First-principles data

## BaPd2Ga in Pmmn
r2SCAN+rVV10 results
net transport spin polarization along the majority-spin direction: 0.00 %
rms electron velocity at the Fermi level: 7.01 10⁵ m/s
min. plasma freq. over all directions: 2.04 eV
resistivity scaling figure of merit ρ_0 × λ: 21.1 10⁻¹⁶ Ω m²
best-axis ρλ product: 13.9 10⁻¹⁶ Ω m²
resistivity scaling figure of merit ρ_0 × λ (worst axis): 56.8 10⁻¹⁶ Ω m²

## chalcopyrite copper gallium telluride
Boltzmann equation in r2SCAN results
off-diagonal share of the lattice thermal conductivity at 300 K from r2SCAN Boltzmann transport: 1.25 %
ratio of κ_L in the most conductive direction to that in the least conductive at 300 K (Boltzmann transport, r²SCAN): 1.00
lattice thermal conductivity along the least conductive direction at 300 K (BTE, r2SCAN): 11.81 W m-1 K-1
mean relative spectral width of the phonon modes at 300 K from Boltzmann transport theory at the r²SCAN level: 1.01 %
r2SCAN direction-averaged lattice thermal conductivity κ_L at 300 K: 11.83 W m-1 K-1
lab value: thermal conductivity 0.064 W/(cm K) (chalcopyrite)